DFT results

When cubic Xe(100) on top of tetragonal AcOBr(001) is calculated with r2SCAN+rVV10 with HSE06 band edges, the valence offset (film less substrate) is -0.976 eV and the conduction offset (film less substrate) is 0.811 eV.
We ran r2SCAN+rVV10 with HSE06 band edges on cubic CaS(100) on top of cubic ZnSe(100) and found that its valence offset (film less substrate) is -0.793 eV and its conduction offset (film less substrate) is 0.261 eV.
We ran r2SCAN+rVV10 with HSE06 band edges on Pm-3m SrMnO3(100) on P-1 HfZrO4(001) [baddeleyite (001)] and found that its valence offset (film less substrate) is 1.74 eV and its conduction offset (film less substrate) is -1.68 eV.
We ran r2SCAN+rVV10 with HSE06 band edges on a hexagonal Hf3Al3C5(0001) contact to tetragonal MgSiAs2(100) (remark: this method failed a lab check: a barrier's change between two metals on one substrate) and found that its electron barrier is 0.829 eV and its hole barrier is 0.928 eV.
We ran r2SCAN+rVV10 on hexagonal Ti2GaN(10-10) on rhombohedral KLaS2(10-14) and found that its shortest distance across is 2.53 Å and its interface dipole is 1.42 eV.
We ran r2SCAN+rVV10 with HSE06 band edges on monoclinic Al2O3(100) on top of orthorhombic GeS(100) and found that its valence offset (film less substrate) is -2.78 eV and its conduction offset (film less substrate) is 2.17 eV.
When Fm-3m NiSi2(111) on P6322 Ni3N(0001) is calculated with r2SCAN+rVV10, the work of separation is 3.77 J/m², the shortest distance across is 2.15 Å and the contact potential is -0.441 eV.
When Ba3O8Sb2 (space group No. 166) is calculated with G₀W₀@r2SCAN (with r2SCAN's spin-orbit coupling added), the calculated least direct gap by G0W0 with spin-orbit coupling is 5.55 eV and the calculated excess of the least direct gap over the band gap by G0W0 with spin-orbit coupling is 0.00 eV.
When orthorhombic RuB2(110) on tetragonal ZnGa2S4(100) is calculated with r2SCAN+rVV10, the shortest distance across is 1.83 Å and the interface dipole is -0.296 eV.
When a monoclinic TaSe3(001) contact to cubic CdSe(110) is calculated with r2SCAN+rVV10 with HSE06 band edges (remark: this method failed a lab check: a barrier's change between two metals on one substrate), the electron barrier is 0.223 eV and the hole barrier is 1.17 eV.
When trigonal Rb2PtC2(11-20) on hexagonal MoTe2(0001) is calculated with r2SCAN+rVV10, the work of separation is 0.407 J/m², the shortest distance across is 3.57 Å and the interface dipole is -1.23 eV.
When tetragonal Cu2ZnGeS4(001) on cubic Lu2O3(100) is calculated with r2SCAN+rVV10, the work of separation is 1.04 J/m², the shortest distance across is 1.86 Å and the interface dipole is 0.805 eV.
We ran r2SCAN+rVV10 with HSE06 band edges on rhombohedral RbErO2(0001) on top of orthorhombic Pb3O4(110) (remark: 4f levels left out) and found that its valence offset (film less substrate) is 0.995 eV and its conduction offset (film less substrate) is 4.34 eV.
When Pm-3m NiAl(110) on I4/mmm Sr4As2O(001) is calculated with r2SCAN+rVV10, the shortest distance across is 2.72 Å and the interface dipole is 2.41 eV.
When the GaAs/InxGa1−xAs (x = 0.3125) heterojunction, pseudomorphic on In0.15Ga0.85As(001) is calculated with HSE06 + spin-orbit coupling, the electron barrier from the first layer into the second is -0.263 eV, the hole barrier from the first layer into the second is -0.0406 eV, the calculated first layer's gap is 1.14 eV and the calculated second layer's gap is 0.840 eV.
We ran r2SCAN+rVV10 with HSE06 band edges on cubic CaSe(100) on top of cubic InP(100) and found that its valence offset (film less substrate) is -0.899 eV and its conduction offset (film less substrate) is 0.566 eV.
When tetragonal CaGeN2(100) on monoclinic AlGa3N4(010) [wurtzite (11-20)] is calculated with r2SCAN+rVV10, the work of separation is 1.93 J/m², the shortest distance across is 1.81 Å and the interface dipole is 0.0590 eV.
We ran r2SCAN with HSE06 band edges on Hf3Ni on top of a-Al2O3 (remark: a learned potential made the glass; doubtful) and found that its hole barrier is 4.69 eV.
We ran r2SCAN+rVV10 with HSE06 band edges on monoclinic VS4(010) on top of monoclinic Zn2V2O7(110) and found that its valence offset (film less substrate) is 2.61 eV and its conduction offset (film less substrate) is 0.720 eV.
We ran r2SCAN+rVV10 on TiN(001) on LiNbO3(11−20) (lithium niobate structure) (remark: this method failed a lab check: a work of adhesion's change between two substrates) and found that its work of separation is 1.67 J/m², its work of adhesion (at most twice the metal's surface energy) is 1.67 J/m² and its contact angle is 93.7 degrees.
When FeSiTa (space group No. 62) is calculated with r2SCAN, the formation energy is -0.53 eV/atom.
We ran r2SCAN+rVV10 on hexagonal MoS2(0001) on cubic InP(110), lattice match 3 and found that its work of separation is 0.253 J/m², its shortest distance across is 3.14 Å and its interface dipole is 0.0833 eV.
We ran r2SCAN+rVV10 on Pm-3m YAg(110) on P2/c YTaO4(001) (remark: this method failed a lab check: work of separation) and found that its work of separation is 1.66 J/m².
We ran r2SCAN+rVV10 on cubic Nb(110) on orthorhombic Cu2ZnSiS4(010) and found that its shortest distance across is 2.41 Å and its interface dipole is 0.0813 eV.
We ran HSE06 + spin-orbit coupling on the ZnO/Mg0.1875Cd0.25Zn0.5625O heterojunction, pseudomorphic on ZnO(10−10) (remark: this method failed a lab check: barrier for holes) and found that its hole barrier from the first layer into the second is 0.142 eV.
When R-3m Bi4Se3(0001) on P63mc BeO(10-10) is calculated with r2SCAN+rVV10 (remark: this method failed a lab check: work of separation), the work of separation is 0.317 J/m².
When rhombohedral RbNdS2(10-14) on top of cubic PbTe(110) is calculated with r2SCAN+rVV10 with HSE06 band edges (remark: 4f levels left out), the valence offset (film less substrate) is -1.47 eV and the conduction offset (film less substrate) is 1.22 eV.
We ran r2SCAN+rVV10 on cubic LaSn3(100) on tetragonal SnO2(100) and found that its shortest distance across is 2.16 Å and its interface dipole is -2.43 eV.
When a cubic Nb3Ge(110) contact to rhombohedral LaAlO3(11-20) is calculated with r2SCAN+rVV10 with HSE06 band edges (remark: this method failed a lab check: a barrier's change between two metals on one substrate), the electron barrier is 0.930 eV and the hole barrier is 4.31 eV.
When cubic Li(100) on tetragonal HfSiS(001) is calculated with r2SCAN+rVV10, the work of separation is 1.12 J/m², the shortest distance across is 2.45 Å and the contact potential is -1.70 eV.
When P6/mmm AlB2(0001) on F-43m SiGe(110) is calculated with r2SCAN+rVV10 with HSE06 band edges (remark: this method failed a lab check: a barrier's change between two metals on one substrate), the electron barrier is 0.628 eV and the hole barrier is 0.380 eV.
When P3121 BaZnO2(01-12) on F-43m GaSb(100) is calculated with r2SCAN+rVV10 with HSE06 band edges, the valence offset (film less substrate) is -3.05 eV and the conduction offset (film less substrate) is 0.313 eV.